ferroelectric orthorhombic hafnium(IV) oxide, W-on-Hf substitution, N↑ − N↓ equivalent to 0 μB at q = -4 and 1 μB at q = -5 by HISS (remark: one charge is never the lowest (negative U); an unsure charge correction) => mass-weighted displacement ΔQ between the charge states (-4/-5) 3.17 amu^½ Å, largest displacement of an atom between the charge states (-4/-5) 0.18 Å
rutile GeO2 [P42/mnm], Ag on Ge's site, net spin 0 μB at charge +1 and 1 μB at charge 0, in a metastable form at charge +1 by HISS => mass-weighted displacement ΔQ between the charge states (+1/0) 1.15 amu^½ Å, largest displacement of an atom between the charge states (+1/0) 0.12 Å
wurtzite aluminium nitride [P63mc], Co-on-Al substitution, N↑ − N↓ equivalent to 4 μB at q = 0 and 3 μB at q = -1 by HISS => mass-weighted displacement ΔQ between the charge states (0/-1) 0.84 amu^½ Å, largest displacement of an atom between the charge states (0/-1) 0.11 Å
Si2N2O [Cmc21], P on Si's site, net spin 0 μB at charge -1 and 1 μB at charge -2 by HISS (remark: it has rearranged away from the named sites; one charge is never the lowest (negative U)) => mass-weighted displacement ΔQ between the charge states (-1/-2) 4.79 amu^½ Å, largest displacement of an atom between the charge states (-1/-2) 0.63 Å
HfZrO4 [Pc], Mg on Hf's site next to a vacancy of O, on the O site with 2 Hf + 1 Zr neighbours at a mean 2.11 Å, net spin 1 μB at charge +1 and 0 μB at charge 0 by r²SCAN (remark: one charge is never the lowest (negative U)) => mass-weighted displacement ΔQ between the charge states (+1/0) 2.47 amu^½ Å, largest displacement of an atom between the charge states (+1/0) 0.15 Å
hexagonal lanthanum sesquioxide, C-on-La substitution, N↑ − N↓ equivalent to 1 μB at q = +2 and 0 μB at q = +1 by HSE (remark: the same atoms are lower as another defect) => mass-weighted displacement ΔQ between the charge states (+2/+1) 4.02 amu^½ Å, largest displacement of an atom between the charge states (+2/+1) 0.27 Å
a C vacancy near the interface of SiO2 on 4H-SiC(1-100), 0.2 Å into the 4H-SiC from interface 2, at a site bonded to 1 O + 3 Si by HSE (remark: one site in one model; one charge is only metastable; the defect moves or rebonds away from this site; includes a wider rearrangement of the stack; this method missed its lab check; includes rebonding) => mass-weighted displacement ΔQ between the charge states (0/-2) 6.6 amu^½ Å
wurtzite gallium mononitride, complex formed by a missing Ga atom and a S-on-N substitution, M_tot = 3 μ_B at q = +1, M_tot = 2 μ_B at q = 0, metastable state at q = 0 by r²SCAN (remark: the spin is unsure) => mass-weighted displacement ΔQ between the charge states (+1/0) 1.55 amu^½ Å, largest displacement of an atom between the charge states (+1/0) 0.09 Å
C [Fd-3m], Na on C's site, net spin 2 μB at charge -1 and 1 μB at charge -2 by HSE (remark: the spin is unsure) => mass-weighted displacement ΔQ between the charge states (-1/-2) 0.76 amu^½ Å, largest displacement of an atom between the charge states (-1/-2) 0.13 Å
rhombohedral LaAlO3 [R-3c], Cu on Al's site, net spin 1 μB at charge -1 and 0 μB at charge -2 by HISS => mass-weighted displacement ΔQ between the charge states (-1/-2) 2.61 amu^½ Å, largest displacement of an atom between the charge states (-1/-2) 0.15 Å
diamond cubic Si [Fd-3m], Au on Si's site next to interstitial O, net spin 0 μB at charge +1 and 1 μB at charge 0 by r²SCAN => mass-weighted displacement ΔQ between the charge states (+1/0) 1.24 amu^½ Å, largest displacement of an atom between the charge states (+1/0) 0.07 Å
interstitial hydrogen near the 4H-SiC(0001)/Al2O3 interface, 4.6 Å into a-Al2O3 from interface 2 (C-face 4H-SiC(000-1)/Al2O3), coordinated by 1 O in charge state +1, by 1 O in charge state -1 by HSE (remark: one site in one model; includes a wider rearrangement of the stack; involves a charge that breaks a bond of the interface's own; the H stays a proton, with its electrons on the stack's own atoms; not converged with the cell's size; its depth differs with its charge; this method missed its lab check; includes rebonding) => mass-weighted displacement ΔQ between the charge states (+1/-1) 13.3 amu^½ Å
4H-SiC [P63mc], vanadium (V, which isn't a vacancy) on Si's site next to a vacancy of C, on the hexagonal site of C and the hexagonal site of Si, net spin 1 μB at charge 0 and 0 μB at charge -1 by r²SCAN (remark: the spin is unsure) => mass-weighted displacement ΔQ between the charge states (0/-1) 1.33 amu^½ Å, largest displacement of an atom between the charge states (0/-1) 0.11 Å
monoclinic zirconium(IV) oxide [P21/c], Au-on-Zr substitution, M_tot = 1 μ_B at q = -2, M_tot = 0 μ_B at q = -3, metastable state at q = -2 by DD-r2SCAN (remark: it has rearranged away from the named sites) => mass-weighted displacement ΔQ between the charge states (-2/-3) 16.51 amu^½ Å, largest displacement of an atom between the charge states (-2/-3) 1.10 Å
bixbyite diindium trioxide, As-on-O substitution, M_tot = 0 μ_B at q = +3, M_tot = 1 μ_B at q = +2, metastable state at q = +3 by HISS (remark: it has rearranged away from the named sites; one charge is never the lowest (negative U)) => mass-weighted displacement ΔQ between the charge states (+3/+2) 7.14 amu^½ Å, largest displacement of an atom between the charge states (+3/+2) 1.11 Å
beta-gallium sesquioxide, Bi-on-Ga substitution, 6-coordinate Ga site, mean Ga–O bond length 2.00 Å, spin-only moments 1 μB (charge +1) and 0 μB (charge 0) by HSE => mass-weighted displacement ΔQ between the charge states (+1/0) 1.85 amu^½ Å, largest displacement of an atom between the charge states (+1/0) 0.13 Å